Simulation summary

| Crystal | System | Functional | Remark | Result |
|---|---|---|---|---|
| (0001) face of hexagonal-phase La$_{2}$O$_{3}$ after hydroxylation, with OH at an areal density of 10.0 nm⁻² | surface O atom (bonded to 3 La, and to Si of the adsorbate; 0.2 Å below the adsorbate-free surface's top heavy atom) beside the adsorbed product of the step O-H* + Si2Cl6 → O-Si(SiCl3)Cl2* + HCl (SiCl3 = trichlorosilyl), coverage 0.83 × 10¹⁴ cm⁻² | r²SCAN ΔSCF on r²SCAN+rVV10 geometries | its lab check passed, but had no case like this; one of several forms of this termination; the surface is metastable, as it has a lower form; the substrate's O line converged slowly; the product may have lower forms; a little less sure, as it converged slowly | core-level O 1s binding-energy shift (relative to the substrate's own line) 1.89 eV; final-state (screening) part of the O 1s shift (relative to the substrate's own line) 0.84 eV |
| SiO2 on the polar faces of GaN | added O atom (bonded to 4 Ga at 1.98 to 2.22 Å; 1.4 Å into the GaN from the interface at the Ga face (0001) of GaN) at an N vacancy with added O (charge 0; spin moment 1 μB; 1.4 Å into the GaN from the interface at the Ga face (0001) of GaN) in a stack | r²SCAN ΔSCF on HSE06 geometries | atoms' shifts narrowly missed their lab check; one small model of the interface; the mean of any spin-split line; includes this model's interface dipole | core-level O 1s binding-energy shift (relative to the mean line inside the amorphous SiO2 without the defect) -0.24 eV |
| HfO$_{2}$ (monoclinic, (001) orientation) on SiO$_{2}$ (amorphous) | O atom (bonded to 4 Hf at 2.06 to 2.26 Å; 2.6 Å from the defect's centre; 2.4 Å into the monoclinic HfO2 from the interface) at an O vacancy (charge -2; 3.5 Å into the monoclinic HfO2 from the interface) in a stack | r²SCAN ΔSCF on HSE06 geometries | atoms' shifts narrowly missed their lab check; one small model of the interface | core-level O 1s binding-energy shift (relative to the same atom without the defect) -0.34 eV |
| hydroxylated monoclinic HfO2(-111), with 2.3 terminal OH and 2.3 bridging OH per nm² | O atom (bonded to C, and to Hf of the surface) of intact adsorbed COS, coverage 0.76 per nm² | PBEsol ΔSCF on r²SCAN+rVV10 geometries | not checked against measurements; at best metastable, as a reacted form is lower | core-level O 1s binding-energy shift (relative to O bonded to C in gaseous COS) -3.40 eV |